First-principles data

Q: What does r²SCAN+U give for TiTa3(PO4)6 in P1?
A: The electron effective mass is 7.20 m_e.

Task: estimate the r²SCAN+U+rVV10 result for MgMn5Cl12 in C2/m.
Answer: electron effective mass 1.80 m_e

Task: estimate the r2SCAN result for CaMgGe2S6 in C2/c.
Answer: electron effective mass 0.56 m_e

Task: estimate the r2SCAN result for Eu2PdH4 in Pnma.
Answer: electron effective mass 1.10 m_e

Q: What does r²SCAN+rVV10 give for AsPSe3 in Ima2?
A: The electron effective mass is 1.10 m_e.

Q: What does r²SCAN+rVV10 give for Rb6Pd3Br4Cl8 in Amm2?
A: The electron effective mass is 1.10 m_e.

Q: What does r2SCAN give for CsY(NH2)4 in C2/c?
A: The electron effective mass is 0.49 m_e.

Q: What does r²SCAN+rVV10 give for KPrGeSe4 in P21?
A: The electron effective mass is 1.20 m_e.

Q: What does r2SCAN give for Zn2InTeO6 in C2/c?
A: The electron effective mass is 1.70 m_e.

Q: What does r²SCAN+rVV10 give for HgCd3S4 in P-43m?
A: The electron effective mass is 0.13 m_e.

Task: estimate the r2SCAN result for KLaO2 in P63/mmc.
Answer: electron effective mass 1.00 m_e

Task: estimate the r2SCAN result for FeRuTe4 in P2/m.
Answer: electron effective mass 1.40 m_e